First-principles data

| Crystal | Case | Method | Remark | Work function (WF) of the surface with the adsorbed species [eV] |
|---|---|---|---|---|
| p(2×2)-O/Ir(111) (0.25 ML, fcc hollow) | intact adsorbed SiH3, coverage 0.98 per nm² | r2SCAN on r2SCAN+rVV10 geometries | at best metastable, as a reacted form is lower | 5.82 |